Computed values

When Be replacing Hf (Be_Hf) in monoclinic HfO2 (space group P2_1/c, monoclinic) (charge -1, spin 1/2, about C1 symmetry, nucleus: Be with 3 O at 1.53 to 1.57 Å and 1 Hf at 2.59 Å, part of the defect, 3.21 Å from the atom with the most spin) is calculated with HSE06 (remark: this charge is never the stable one), the ⁹Be hyperfine tensor principal value of least absolute size is 0.38 MHz, the middle in absolute value of the three ⁹Be principal hyperfine couplings is -0.39 MHz and the principal ⁹Be hyperfine coupling largest in magnitude is 0.44 MHz. When Al on Ga's site next to Be on Ga's site in wurtzite GaN (space group P63mc) (charge 0, spin 1/2, about Cs symmetry, nucleus: Be with 3 N at 1.71 Å, part of the defect, 2.68 Å from the atom with the most spin) is calculated with HSE06, the ⁹Be hyperfine tensor principal value of least absolute size is 0.13 MHz, the middle in absolute value of the three ⁹Be principal hyperfine couplings is 1.73 MHz and the principal ⁹Be hyperfine coupling largest in magnitude is 1.77 MHz. When Be on C's site next to S on C's site in C (space group Fd-3m) (charge -1, spin 1/2, about Cs symmetry, nucleus: Be with 3 C at 1.61 Å and 1 S at 1.76 Å, part of the defect, 1.76 Å from the atom with the most spin) is calculated with HSE06, the ⁹Be hyperfine tensor principal value of least absolute size is 0.76 MHz, the middle in absolute value of the three ⁹Be principal hyperfine couplings is 1.53 MHz and the principal ⁹Be hyperfine coupling largest in magnitude is 2.14 MHz.